Simulation summary

orthorhombic PdSi, -2.4% [001] uniaxial strain / HSE06 / calculated band gap 0.0 eV [measured: unstrained PdSi (B31, Pnma): band gap 0 eV (a metal, no gap)]